Sr2Pb3SnSe6 (strontium lead tin selenide) [C2/m] by r2SCAN+rVV10 -> Se 4p electron count per atom (filled states) 4.9, occupied Se 4p band center relative to the valence band maximum -2.42 eV
Y4Ga5Si2 (yttrium gallium silicide) [P2/m] by r²SCAN -> Y 4d electron count per atom (filled states) 2.1, barycentre of the filled part of the Y 4d band referenced to the Fermi energy -2.08 eV, Ga 4s electron count per atom (filled states) 1.1, barycentre of the filled part of the Ga 4s band referenced to the Fermi energy -6.34 eV, Ga 4p electron count per atom (filled states) 2.2, barycentre of the filled part of the Ga 4p band referenced to the Fermi energy -2.65 eV
La2RhCuZn4 intermetallic [Amm2] by r²SCAN -> La 5d electron count per atom (filled states) 2.7, barycentre of the filled part of the La 5d band referenced to the Fermi energy -2.39 eV, La 4f electron count per atom (filled states) 0.2, barycentre of the filled part of the La 4f band referenced to the Fermi energy -1.62 eV, Rh 4d electron count per atom (filled states) 8.6, barycentre of the filled part of the Rh 4d band referenced to the Fermi energy -2.42 eV
LaCoNiAs2 (lanthanum cobalt nickel arsenide) [P4/nmm] by r²SCAN -> La 5d electron count per atom (filled states) 2.3, La 4f electron count per atom (filled states) 0.2, barycentre of the filled part of the La 4f band referenced to the Fermi energy -1.83 eV, Co 3d electron count per atom (filled states) 7.9, barycentre of the filled part of the Co 3d band referenced to the Fermi energy -1.66 eV, Ni 3d electron count per atom (filled states) 8.8
YCoSn2 intermetallic [P-1] by r²SCAN -> Sn 5p electron count per atom (filled states) 2.9, barycentre of the filled part of the Sn 5p band referenced to the Fermi energy -3.06 eV
Cs3CaHg2F9 (cesium calcium mercury fluoride) [P-3m1] by r²SCAN -> Cs 5p electron count per atom (filled states) 6.0, occupied Cs 5p band center relative to the valence band maximum -5.73 eV, Hg 5d electron count per atom (filled states) 9.9, occupied Hg 5d band center relative to the valence band maximum -3.93 eV, F 2p electron count per atom (filled states) 5.8, occupied F 2p band center relative to the valence band maximum -2.13 eV
Pd7SnSb2As2 [I4/mmm] by r²SCAN -> Pd 4d electron count per atom (filled states) 9.2, barycentre of the filled part of the Pd 4d band referenced to the Fermi energy -3.49 eV, Sn 5s electron count per atom (filled states) 1.4, barycentre of the filled part of the Sn 5s band referenced to the Fermi energy -7.91 eV, Sn 5p electron count per atom (filled states) 2.5, barycentre of the filled part of the Sn 5p band referenced to the Fermi energy -4.42 eV
U3Co7B2 (uranium cobalt boride) [P63/mmc] by r²SCAN -> B 2p electron count per atom (filled states) 2.5, barycentre of the filled part of the B 2p band referenced to the Fermi energy -4.48 eV
Y3AsS6 [Cmc21] by r²SCAN -> Y 4d electron count per atom (filled states) 1.7, As 4s electron count per atom (filled states) 1.8, occupied As 4s band center relative to the valence band maximum -10.41 eV, As 4p electron count per atom (filled states) 2.6, S 3p electron count per atom (filled states) 4.7, occupied S 3p band center relative to the valence band maximum -2.36 eV
Sc3ZnAl3Si2 (scandium zinc aluminum silicide) [P-62m] by r²SCAN -> Si 3p electron count per atom (filled states) 3.2, barycentre of the filled part of the Si 3p band referenced to the Fermi energy -3.33 eV
Ba3AsS [P21/m] by r2SCAN+rVV10 -> S 3p electron count per atom (filled states) 5.5, barycentre of the filled part of the S 3p band referenced to the Fermi energy -3.49 eV
Y3Sc2 intermetallic [R-3m] by r²SCAN -> Y 4d electron count per atom (filled states) 2.2, barycentre of the filled part of the Y 4d band referenced to the Fermi energy -1.02 eV, Sc 3d electron count per atom (filled states) 1.7, barycentre of the filled part of the Sc 3d band referenced to the Fermi energy -0.83 eV
RhAu5 [Cm] by r²SCAN -> Rh 4d electron count per atom (filled states) 8.4, barycentre of the filled part of the Rh 4d band referenced to the Fermi energy -1.88 eV, Au 5d electron count per atom (filled states) 9.7, barycentre of the filled part of the Au 5d band referenced to the Fermi energy -4.26 eV
CaCuW2O8 (calcium copper tungsten oxide) [P-1] by r2SCAN+U -> Cu 3d electron count per atom (filled states) 9.2, occupied Cu 3d band center relative to the valence band maximum -3.17 eV, W 5d electron count per atom (filled states) 3.0, occupied W 5d band center relative to the valence band maximum -4.00 eV, O 2p electron count per atom (filled states) 4.9, occupied O 2p band center relative to the valence band maximum -2.43 eV
GdBiO3 (gadolinium bismuth oxide) [Cm] by r²SCAN -> Bi 6p electron count per atom (filled states) 1.5, occupied Bi 6p band center relative to the valence band maximum -2.72 eV, O 2p electron count per atom (filled states) 4.9, occupied O 2p band center relative to the valence band maximum -1.66 eV
Fe5Co3 [P4/mmm] by r²SCAN -> Fe 3d electron count per atom (filled states) 6.7, barycentre of the filled part of the Fe 3d band referenced to the Fermi energy -3.12 eV, Co 3d electron count per atom (filled states) 7.8, barycentre of the filled part of the Co 3d band referenced to the Fermi energy -2.90 eV
Ac2UAs2N2 [C2/m] by r²SCAN -> Ac 6d electron count per atom (filled states) 1.6, occupied Ac 6d band center relative to the valence band maximum -2.77 eV, Ac 5f electron count per atom (filled states) 0.4, occupied Ac 5f band center relative to the valence band maximum -2.71 eV, U 6d electron count per atom (filled states) 2.4, occupied U 6d band center relative to the valence band maximum -3.12 eV
Li6NI2Br [I4/m] by r²SCAN -> N 2p electron count per atom (filled states) 5.1, occupied N 2p band center relative to the valence band maximum -0.18 eV, I 5p electron count per atom (filled states) 5.6, occupied I 5p band center relative to the valence band maximum -2.97 eV, Br 4p electron count per atom (filled states) 5.7, occupied Br 4p band center relative to the valence band maximum -3.72 eV
La3Ga2Si2 (lanthanum gallium silicide) [C2/m] by r²SCAN -> Ga 4p electron count per atom (filled states) 2.1, barycentre of the filled part of the Ga 4p band referenced to the Fermi energy -2.68 eV, Si 3p electron count per atom (filled states) 2.8, barycentre of the filled part of the Si 3p band referenced to the Fermi energy -2.57 eV
Li4Cu3Cr3Sb2O16 [Cm] by r2SCAN+U -> Sb 5p electron count per atom (filled states) 1.1, barycentre of the filled part of the Sb 5p band referenced to the Fermi energy -5.80 eV, O 2p electron count per atom (filled states) 5.1, barycentre of the filled part of the O 2p band referenced to the Fermi energy -3.69 eV
Sb2Te [Cmcm] by r2SCAN+rVV10 -> Te 5p electron count per atom (filled states) 4.1, barycentre of the filled part of the Te 5p band referenced to the Fermi energy -3.24 eV
Pd6Au3Zn intermetallic [P21/m] by r²SCAN -> Pd 4d electron count per atom (filled states) 9.4, barycentre of the filled part of the Pd 4d band referenced to the Fermi energy -2.27 eV, Au 5d electron count per atom (filled states) 9.7, barycentre of the filled part of the Au 5d band referenced to the Fermi energy -4.04 eV, Zn 3d electron count per atom (filled states) 10, barycentre of the filled part of the Zn 3d band referenced to the Fermi energy -6.91 eV
β-tin(II) selenide by r2SCAN+rVV10 -> Sn 5s electron count per atom (filled states) 1.8, occupied Sn 5s band center relative to the valence band maximum -6.05 eV, Sn 5p electron count per atom (filled states) 1.8, Se 4p electron count per atom (filled states) 4.5, occupied Se 4p band center relative to the valence band maximum -3.05 eV
FrLi3Po2 [C2/m] by r2SCAN+rVV10 -> Po 6p electron count per atom (filled states) 5.2, occupied Po 6p band center relative to the valence band maximum -1.17 eV